At the HSE06, on the structure from r2SCAN+rVV10 level, ordered K0.5Na0.5BeF3 in P1 shows a HSE06 electronic dielectric constant of 1.73.
According to r2SCAN+rVV10, from the Fermi surface, Au4K3Zn5 in P-3m1 has an average plasma frequency of 5.05 eV.
At the r2SCAN+rVV10 level, AuCd2S4Y in P-3m1 shows a theoretical smallest direct gap of 2.07 eV.
At the HSE level, C2MgN2S2 in C2/m shows a theoretical smallest direct gap of 5.59 eV.
At the r2SCAN with independent particles and HSE06's gap, at long wavelengths level, K6SrO4 in P-43m shows a long-wavelength birefringence in the independent-particle approximation of 0.000 and a long-wavelength refractive index (IPA) of 1.66.
According to r2SCAN+rVV10, NaSTl in P4/nmm has a magnetic moment per atom of 0.00 Bohr magnetons per atom.
According to r2SCAN+rVV10, E-phase NiSiTi has a theoretical band-gap energy of 0.00 eV.
At the r²SCAN level, YAl2AsSe6 in P1 shows an ε_∞ of 6.79.
According to r2SCAN+rVV10, NbTe2 in Fd-3m has a smallest principal plasma frequency of 2.91 eV, a maximum plasma frequency over all directions of 2.91 eV, a r.m.s. velocity on the Fermi surface of 3.55 10⁵ m/s, a ρλ product of 21.6 10⁻¹⁶ Ω m², a resistivity times electron mean free path along the axis where the product is smallest of 21.6 10⁻¹⁶ Ω m² and a ρ_0λ along the worst transport axis of 21.6 10⁻¹⁶ Ω m².
At the r²SCAN level, Li3MgB5 in P-3m1 shows an average volume per atom of 11.2 Å3/atom.
At the HSE level, CsICl in I4/mmm shows a theoretical smallest direct gap of 3.17 eV.
According to r2SCAN, averaged at 300 K, wurtzite BP has a ⟨m_h*⟩ of 0.424 mₑ.